First-principles data

DFT (r2SCAN) predicts that Al<sub>4</sub>InAs<sub>4</sub>Sb (space group R3m, no. 160) (ε<sub>biax</sub> = +0.5% in the (0001) plane) has an average electron effective mass of 0.11 m₀.

mBJ gives Cd3Mg3S2Se4 (space group P3m1) an average electron effective mass of 0.27 m₀.

hybrid DFT (HSE06) gives the magnesium lanthanum tantalum oxide Mg<sub>2</sub>LaTaO<sub>6</sub> (space group R-3, no. 148) (under uniaxial strain of +1% in the [11-20] direction) (remark: doubtful) an average electron effective mass of 0.98 m₀.

GLLB-SC gives C<sub>14</sub>H<sub>18</sub>Br<sub>2</sub>N<sub>2</sub>Pd (space group P-1, no. 2) (remark: doubtful) an average electron effective mass of 7.11 m₀.

r2SCAN+D3(BJ) predicts that CdI2-type nickel dioxide (under uniaxial strain of +3% in the [0001] direction) has an average electron effective mass of 0.89 m₀.

r2SCAN+D3(BJ) predicts that PtZrSSe<sub>3</sub> (space group Pm, no. 6) (remark: doubtful) has an average electron effective mass of 0.47 m₀.

HSE12 gives the cesium rubidium gadolinium telluride CsRb<sub>3</sub>Gd<sub>4</sub>Te<sub>8</sub> (space group R-3m, no. 166) an average electron effective mass of 0.46 m₀.

r2SCAN+D3(BJ) predicts that TeSO<sub>4</sub> (space group C2/c, no. 15) (under 2 GPa) (remark: doubtful) has an average electron effective mass of 1.38 m₀.